First-principles data

* Y3Pd6Al2 (Im-3m), H interstitial (H_i): r²SCAN H–host binding energy for a single guest atom 0.73 eV, relaxation volume Ω_rel of an interstitial hydrogen atom -4.6 Å³, H-induced change in net cell magnetic moment (one atom added) 0.00 μB
* high-pressure clinoenstatite (MgSiO3) (C2/c), interstitial H: r²SCAN H–host binding energy for a single guest atom -3.02 eV, relaxation volume Ω_rel of an interstitial hydrogen atom 3.3 Å³, H-induced change in net cell magnetic moment (one atom added) 1 μB
* L21 Co2MnAl, H interstitial (H_i): r²SCAN H–host binding energy for a single guest atom -0.15 eV, relaxation volume Ω_rel of an interstitial hydrogen atom 3.6 Å³, H-induced change in net cell magnetic moment (one atom added) 0.66 μB, loss of net moment upon insertion of a single hydrogen atom -0.66 μB
* Na3Pd4Ge4 (I-43m), H interstitial (H_i): r²SCAN (remark: in a cell of 11 atoms) H–host binding energy for a single guest atom -0.56 eV, relaxation volume Ω_rel of an interstitial hydrogen atom 2.3 Å³
* Sc6V24C25 (Cm), H interstitial (H_i): r²SCAN H–host binding energy for a single guest atom 0.46 eV, relaxation volume Ω_rel of an interstitial hydrogen atom 0.3 Å³, H-induced change in net cell magnetic moment (one atom added) 0.00 μB
* MgHf2TiN4 (P-3m1), H interstitial (H_i): r²SCAN H–host binding energy for a single guest atom -1.72 eV, relaxation volume Ω_rel of an interstitial hydrogen atom 3.1 Å³, H-induced change in net cell magnetic moment (one atom added) 0.00 μB
* TiW2B4 (Immm), H interstitial (H_i): r²SCAN (remark: in a cell of 28 atoms) H–host binding energy for a single guest atom -1.78 eV, relaxation volume Ω_rel of an interstitial hydrogen atom 2.7 Å³
* HfCo5 (F-43m), H interstitial (H_i): r²SCAN H–host binding energy for a single guest atom -0.25 eV, relaxation volume Ω_rel of an interstitial hydrogen atom 2.9 Å³, H-induced change in net cell magnetic moment (one atom added) -0.28 μB, loss of net moment upon insertion of a single hydrogen atom 0.28 μB
* Zr5In7Ga5Sn3 (I4/m), H interstitial (H_i): r²SCAN H–host binding energy for a single guest atom -0.76 eV, relaxation volume Ω_rel of an interstitial hydrogen atom 5.6 Å³, H-induced change in net cell magnetic moment (one atom added) 0.00 μB
* B2 CoAl (Pm-3m), interstitial H: r²SCAN H–host binding energy for a single guest atom -0.81 eV, relaxation volume Ω_rel of an interstitial hydrogen atom 3.7 Å³, H-induced change in net cell magnetic moment (one atom added) 0.00 μB
* K3Co12Sn2As34 (C2/m), interstitial H: r²SCAN H–host binding energy for a single guest atom -1.00 eV, relaxation volume Ω_rel of an interstitial hydrogen atom 5.8 Å³, H-induced change in net cell magnetic moment (one atom added) 1.23 μB
* pyrite-type rhodium ditelluride, H interstitial (H_i): r²SCAN H–host binding energy for a single guest atom -0.88 eV, relaxation volume Ω_rel of an interstitial hydrogen atom 3.5 Å³, H-induced change in net cell magnetic moment (one atom added) 0.00 μB
* Ni3Zn (Pm-3m), H interstitial (H_i): r²SCAN H–host binding energy for a single guest atom 0.38 eV, relaxation volume Ω_rel of an interstitial hydrogen atom 1.8 Å³, H-induced change in net cell magnetic moment (one atom added) -0.41 μB, loss of net moment upon insertion of a single hydrogen atom 0.41 μB
* antifluorite Mg2Ge (Fm-3m), interstitial H: SCAN (remark: in a cell of 12 atoms, may include the filling of a band) H–host binding energy for a single guest atom -1.35 eV
* YNiTl (Pmma), H interstitial (H_i): r²SCAN (remark: in a cell of 36 atoms) H–host binding energy for a single guest atom 0.73 eV, relaxation volume Ω_rel of an interstitial hydrogen atom -0.4 Å³
* Hf4Pt2In5 (P2/m), H interstitial (H_i): r²SCAN H–host binding energy for a single guest atom 0.07 eV, relaxation volume Ω_rel of an interstitial hydrogen atom 3.2 Å³, H-induced change in net cell magnetic moment (one atom added) 0.00 μB